Calculated properties

| compound | symmetry | case | theory | remark | result |
|---|---|---|---|---|---|
| cubic Ag | No. 225 | cleavage fracture on (111) planes, bulk interplanar distance at the cut d = 2.37 Å | RPBE on rescaled r2SCAN geometries | not checked against measurements | ideal work of separation to form two surfaces relaxed with (1×1) periodicity 1.112 J/m^2; ideal work of separation W_sep to create two unrelaxed surfaces 1.114 J/m^2; ideal cleavage strength (rigid separation, estimated at the opening where the r2SCAN stress peaks) 8.53 GPa |
| orthorhombic NiSi | No. 62 | cleavage fracture on (010) planes, structure type: MnP, cell edges: b < a < c, plane spacing at cut: 1.67 Å, termination: Ni + Si on both sides | r2SCAN+rVV10 on r2SCAN geometries | not checked against measurements | ideal work of separation to form two surfaces relaxed with (1×1) periodicity 4.61 J/m^2; ideal work of separation W_sep to create two unrelaxed surfaces 4.83 J/m^2; ideal cleavage strength (rigid separation, estimated at the opening where the r2SCAN stress peaks) 33.1 GPa |
| Pt2Si | I4/mmm | cleavage on the (100) plane, cut between atomic planes 1.97 Å apart, with Pt and Si outermost on both sides | RPBE on rescaled r2SCAN geometries | not checked against measurements | ideal work of separation to form two surfaces relaxed with (1×1) periodicity 2.61 J/m^2; ideal work of separation W_sep to create two unrelaxed surfaces 2.80 J/m^2; ideal cleavage strength (rigid separation, estimated at the opening where the r2SCAN stress peaks) 25.0 GPa |
| WSi2 | I4/mmm | cleavage on the (001) plane, C11b structure, cut between atomic planes 1.32 Å apart, with Si outermost on both sides | PBEsol on rescaled r2SCAN geometries | not checked against measurements | ideal work of separation to form two surfaces relaxed with (1×1) periodicity 5.64 J/m^2; ideal work of separation W_sep to create two unrelaxed surfaces 5.70 J/m^2; ideal cleavage strength (rigid separation, estimated at the opening where the r2SCAN stress peaks) 38.0 GPa |
| Ru | P63/mmc | cleavage on the (01-12) plane, cut between atomic planes 0.53 Å apart | r²SCAN | not checked against measurements | ideal work of separation to form two surfaces relaxed with (1×1) periodicity 6.67 J/m^2; ideal work of separation W_sep to create two unrelaxed surfaces 7.02 J/m^2; critical cleavage stress σc for rigid separation 43.0 GPa; opening displacement at peak traction 0.53 angstrom; unrelaxed work of separation per bond broken 0.75 eV |
| cubic Al | No. 225 | cleavage along a (111) plane doped with Re at Al sites, Re areal density 3.63 nm⁻², i.e. 1 per 4 in-plane primitive cells, uncharged cell, interlayer spacing 2.30 Å at the cut | PBEsol on rescaled r2SCAN geometries | not checked against measurements | relaxed work of separation W_sep (both surfaces combined) 2.36 J/m^2 |
| hexagonal NTa | No. 187 | cleavage fracture on (0001) planes, WC-type phase, step-like cut, periodic cell of 2.94 × 5.09 Å² | r2SCAN+rVV10 on r2SCAN geometries | not checked against measurements; may be of another magnetic state; r2SCAN probably overstates the clean faces' magnetism | relaxed W_sep (two-surface total, lowest-energy r2SCAN geometry found) 7.80 J/m^2 |
| cubic Mo | No. 229 | brittle cleavage on a (100) plane containing an interstitial hydrogen layer, H coverage of the plane 20.14 atoms nm⁻² or 2 per primitive 1×1 cell, no net cell charge, cleavage through a 1.58 Å interlayer gap | r2SCAN+rVV10 on r2SCAN geometries | not checked against measurements; may depend on the slab's thickness; r2SCAN probably overstates the clean faces' magnetism | relaxed work of separation W_sep (both surfaces combined) 4.48 J/m^2 |
| Pd2Al3 | P-3m1 | cleavage on the (0001) plane, D513 structure, cut between atomic planes 1.50 Å apart, with Al outermost on both sides | RPBE on rescaled r2SCAN geometries | not checked against measurements | ideal work of separation to form two surfaces relaxed with (1×1) periodicity 2.63 J/m^2; ideal work of separation W_sep to create two unrelaxed surfaces 2.76 J/m^2; ideal cleavage strength (rigid separation, estimated at the opening where the r2SCAN stress peaks) 18.4 GPa |
| SiC | P63mc | cleavage on the (10-11) plane, 4H polytype, cut between atomic planes 0.48 Å apart, with Si outermost on one side and C on the other | PBEsol on rescaled r2SCAN geometries | not checked against measurements; may depend on the slab's thickness | ideal work of separation to form two surfaces relaxed with (1×1) periodicity 6.60 J/m^2; ideal work of separation W_sep to create two unrelaxed surfaces 8.32 J/m^2 |
| monoclinic Ga2O3 | No. 12 | cleavage fracture on (-111) planes, β-Ga2O3 type, a > c > b, monoclinic angle 104°, cut across a 0.30 Å interlayer spacing, O termination on both faces | HSE06 on r2SCAN geometries | not checked against measurements | ideal work of separation to form two surfaces relaxed with (1×1) periodicity 2.78 J/m^2 |
| cubic Fe | No. 229 | cleavage along a (110) plane doped with Sn at Fe sites, Sn areal density 4.55 nm⁻², i.e. 1 per 4 in-plane primitive cells, uncharged cell, interlayer spacing 1.97 Å at the cut | r2SCAN+rVV10 on rescaled PBEsol geometries | not checked against measurements | relaxed work of separation W_sep (both surfaces combined) 4.32 J/m^2 |